Calculated properties

Crystal & Space group & System & Method & Remark & Result \\
\hline
cubic NbN & Fm$\bar{3}$m & [111] tensile deformation with full transverse and shear relaxation & r2SCAN meta-GGA & in r2SCAN the structure is unstable, or nearly so, even before it's strained & dilatation at 30% applied strain in tension 10.4 %; dilatation at 32.5% applied strain in tension 11.8 %; dilatation at 35% applied strain in tension 13.6 %; dilatation at 37.5% applied strain in tension 15.4 %; dilatation at 40% applied strain in tension 17.2 %; dilatation at 42.5% applied strain in tension 19.0 % \\
Cu & Fm-3m & in compression along [111], other stresses relaxed & r2SCAN meta-GGA & past the first instability in r2SCAN & ΔV/V$_{0}$ at a compressive strain of 14% -1.5 %; ΔV/V$_{0}$ at a compressive strain of 16% -0.3 %; ΔV/V$_{0}$ at a compressive strain of 18% 1.0 %; ΔV/V$_{0}$ at a compressive strain of 20% 2.8 % \\
cubic Ge & Fd$\bar{3}$m & under uniaxial compression along [110], all other stress components relaxed & r2SCAN meta-GGA & - & ΔV/V$_{0}$ at a compressive strain of 0.8% -0.5 %; ΔV/V$_{0}$ at a compressive strain of 2% -1.3 %; ΔV/V$_{0}$ at a compressive strain of 4% -2.6 %; ΔV/V$_{0}$ at a compressive strain of 6% -3.9 %; ΔV/V$_{0}$ at a compressive strain of 8% -5.1 %; ΔV/V$_{0}$ at a compressive strain of 10% -6.3 % \\
cubic Mo & Im$\bar{3}$m & (100) biaxial tension, equal in-plane strains, zero out-of-plane normal stress & r2SCAN meta-GGA & - & change in volume when biaxially strained by 0.8% 1.1 %; change in volume when biaxially strained by 2% 2.7 %; change in volume when biaxially strained by 4% 5.5 %; change in volume when biaxially strained by 6% 8.3 %; change in volume when biaxially strained by 8% 10.7 %; change in volume when biaxially strained by 8.5% 11.0 % \\
W & Im-3m & under a constant hydrostatic pressure of 4 GPa, in tension along [111], other stresses relaxed, stress and strain counted from the hydrostatic state & r2SCAN meta-GGA & - & dilatation at 1% applied strain in tension 0.4 %; dilatation at 2.5% applied strain in tension 1.0 %; dilatation at 5% applied strain in tension 2.0 %; dilatation at 7.5% applied strain in tension 3.0 %; dilatation at 10% applied strain in tension 3.9 %; dilatation at 12.5% applied strain in tension 5.0 % \\
Ta & Im-3m & in uniaxial strain normal to (110), lateral lattice held & r2SCAN meta-GGA & - & dilatation at 1.2% applied strain in tension 1.2 %; dilatation at 3% applied strain in tension 3.0 %; dilatation at 6% applied strain in tension 6.0 % \\
cubic Al & Fm$\bar{3}$m & under uniaxial compression along [110], all other stress components relaxed & r2SCAN meta-GGA & past the first instability in r2SCAN & ΔV/V$_{0}$ at a compressive strain of 14% -5.9 %; ΔV/V$_{0}$ at a compressive strain of 16% -6.7 %; ΔV/V$_{0}$ at a compressive strain of 18% -7.4 %; ΔV/V$_{0}$ at a compressive strain of 20% -8.0 %; ΔV/V$_{0}$ at a compressive strain of 22% -8.6 %; ΔV/V$_{0}$ at a compressive strain of 24% -9.1 % \\
hexagonal GaN & P6$_{3}$mc & wurtzite phase, (10$\bar{1}$0) biaxial tension, equal in-plane strains, zero stress normal to the plane & r2SCAN meta-GGA & - & change in volume when biaxially strained by 0.8% 1.1 %; change in volume when biaxially strained by 2% 2.8 %; change in volume when biaxially strained by 4% 5.7 %; change in volume when biaxially strained by 6% 8.7 %; change in volume when biaxially strained by 8% 11.9 %; change in volume when biaxially strained by 10% 15.0 % \\
Si & Fd-3m & in tension along [110], other stresses relaxed & r2SCAN meta-GGA & - & dilatation at 30% applied strain in tension 5.6 %; dilatation at 31.2% applied strain in tension 5.3 %; dilatation at 32.5% applied strain in tension 0.7 % \\
cubic Al$_{3}$Sc & Pm$\bar{3}$m & L12-ordered, fully relaxed [100] tensile test & r2SCAN meta-GGA & - & dilatation at 1% applied strain in tension 0.7 %; dilatation at 2.5% applied strain in tension 1.8 %; dilatation at 5% applied strain in tension 3.6 %; dilatation at 7.5% applied strain in tension 5.4 %; dilatation at 10% applied strain in tension 7.2 %; dilatation at 12.5% applied strain in tension 8.8 % \\
AlN & P63mc & wurtzite structure, in shear on (11-22) along [11-2-3], other stresses relaxed & r2SCAN meta-GGA & - & volumetric strain at a shear strain of 15.8% -2.3 %; volumetric strain at a shear strain of 17.5% -3.4 % \\
cubic NiAl & Pm$\bar{3}$m & [100] tensile test at a constant confining pressure of 4 GPa, other stresses relaxed, stress and strain measured from the hydrostatically compressed state & r2SCAN meta-GGA & - & dilatation at 30% applied strain in tension 6.1 %; dilatation at 32.5% applied strain in tension 7.3 %; dilatation at 35% applied strain in tension 8.5 %; dilatation at 37.5% applied strain in tension 9.9 % \\
rhombohedral LiTaO$_{3}$ & R3c & LiNbO$_{3}$-type phase, under pure shear stress on (11$\bar{2}$0) along [1$\bar{1}$00] & r2SCAN meta-GGA & - & volumetric strain at a shear strain of 1.4% 0.0 %; volumetric strain at a shear strain of 3.5% 0.0 %; volumetric strain at a shear strain of 7% 0.2 %; volumetric strain at a shear strain of 10.5% 0.4 %; volumetric strain at a shear strain of 14% 0.9 % \\
Ga2O3 & C2/m & β-gallia-type structure, axes b < c < a, β = 104°, in biaxial tension in (001), equal strains in the plane, free along its normal & r2SCAN meta-GGA & - & change in volume when biaxially strained by 0.8% 1.1 %; change in volume when biaxially strained by 2% 2.8 %; change in volume when biaxially strained by 4% 5.8 % \\
GaAs & F-43m & ordered alloy with Al on 1 of 8 Ga sites, neutral Ga7AlAs8 cell of symmetry F-43m, in tension along [111], other stresses relaxed & r2SCAN meta-GGA & - & dilatation at 1% applied strain in tension 0.6 %; dilatation at 2.5% applied strain in tension 1.7 %; dilatation at 5% applied strain in tension 3.4 %; dilatation at 7.5% applied strain in tension 5.3 %; dilatation at 10% applied strain in tension 7.3 %; dilatation at 12.5% applied strain in tension 9.5 % \\
monoclinic HfO$_{2}$ & P2$_{1}$/c & monoclinic baddeleyite phase, a < b < c, β = 100°, sheared on the (101) plane in the [010] direction, other stresses relaxed to zero & r2SCAN meta-GGA & - & volumetric strain at a shear strain of 1.4% 0.0 %; volumetric strain at a shear strain of 3.5% 0.1 %; volumetric strain at a shear strain of 7% 0.6 %; volumetric strain at a shear strain of 10.5% 1.2 %; volumetric strain at a shear strain of 14% 2.0 %; volumetric strain at a shear strain of 15.8% 2.5 % \\
MoSi2 & I4/mmm & C11b structure, under a constant hydrostatic pressure of 8 GPa, in tension along [001], other stresses relaxed, stress and strain counted from the hydrostatic state & r2SCAN meta-GGA & - & dilatation at 1% applied strain in tension 0.6 %; dilatation at 2.5% applied strain in tension 1.5 %; dilatation at 5% applied strain in tension 3.1 %; dilatation at 7.5% applied strain in tension 4.6 %; dilatation at 10% applied strain in tension 6.1 % \\
orthorhombic NiSi & Pnma & structure type: MnP, cell edges: b < a < c, loading: [001] compression, stress state: uniaxial & r2SCAN meta-GGA & - & ΔV/V$_{0}$ at a compressive strain of 0.8% -0.3 %; ΔV/V$_{0}$ at a compressive strain of 2% -0.8 %; ΔV/V$_{0}$ at a compressive strain of 4% -1.6 %; ΔV/V$_{0}$ at a compressive strain of 6% -2.4 %; ΔV/V$_{0}$ at a compressive strain of 8% -2.9 %; ΔV/V$_{0}$ at a compressive strain of 9% -3.2 % \\
hexagonal SiC & P6$_{3}$mc & polytype 4H, shear plane (11$\bar{2}$2), shear direction [$\bar{1}$$\bar{1}$23], other σ$_{ij}$ = 0 & r2SCAN meta-GGA & - & volumetric strain at a shear strain of 21% -0.5 %; volumetric strain at a shear strain of 24.5% -0.7 %; volumetric strain at a shear strain of 28% -1.1 %; volumetric strain at a shear strain of 31.5% -1.6 %; volumetric strain at a shear strain of 33.2% -2.0 %; volumetric strain at a shear strain of 34.1% -2.1 % \\
trigonal SiO$_{2}$ & P3$_{1}$21 & α-quartz type, uniaxial deformation normal to (11$\bar{2}$0), no lateral cell relaxation & r2SCAN meta-GGA & - & dilatation at 34.5% applied strain in tension 34.5 %; dilatation at 36% applied strain in tension 36.0 % \\
rhombohedral Al$_{2}$O$_{3}$ & R$\bar{3}$c & corundum structure, uniaxial tension along [2$\bar{1}$$\bar{1}$3], all other stress components relaxed & r2SCAN meta-GGA & - & dilatation at 10.6% applied strain in tension 6.6 %; dilatation at 11.2% applied strain in tension 7.0 %; dilatation at 12.5% applied strain in tension 7.9 % \\
cubic CoSi$_{2}$ & Fm$\bar{3}$m & fluorite-type structure, in uniaxial strain normal to (111), lateral lattice held & r2SCAN meta-GGA & - & dilatation at 12% applied strain in tension 12.0 %; dilatation at 15% applied strain in tension 15.0 %; dilatation at 18% applied strain in tension 18.0 %; dilatation at 21% applied strain in tension 21.0 %; dilatation at 24% applied strain in tension 24.0 % \\
cubic RuAl & Pm$\bar{3}$m & under uniaxial compression along [100], all other stress components relaxed & r2SCAN meta-GGA & the structure may change to another form before the highest stress; past the first instability in r2SCAN & ΔV/V$_{0}$ at a compressive strain of 19.5% -4.1 %; ΔV/V$_{0}$ at a compressive strain of 20% -3.5 %; ΔV/V$_{0}$ at a compressive strain of 22% -2.3 %; ΔV/V$_{0}$ at a compressive strain of 24% -1.5 %; ΔV/V$_{0}$ at a compressive strain of 26% -1.0 %; ΔV/V$_{0}$ at a compressive strain of 28% -1.1 % \\
orthorhombic TiSi$_{2}$ & Fddd & C54 structure, axes b < a < c, in biaxial tension in (010), equal strains in the plane, free along its normal & r2SCAN meta-GGA & - & change in volume when biaxially strained by 0.8% 1.4 %; change in volume when biaxially strained by 2% 3.4 %; change in volume when biaxially strained by 4% 6.9 %; change in volume when biaxially strained by 6% 10.4 %; change in volume when biaxially strained by 8% 13.9 % \\